Calculated properties

r2SCAN+rVV10 run on slab model of the orthorhombic Pca21 ZrO2 (001) surface (free-standing, 6 cation layers), polar axis c, 1×2 cell, with 1 × (OH⁻ added on the positive face and H⁺ added on the negative face) per 53 Å² cell (remark: not checked against measurements) finished: relative polar displacement (film center/bulk, along P_bulk) = 57 %, modulus of the in-plane polar displacement uIP (cations relative to anions, slab centre) = 0.006 Å, mid-film polar displacement δz (cations relative to anions, z toward the positive face) = 0.166 Å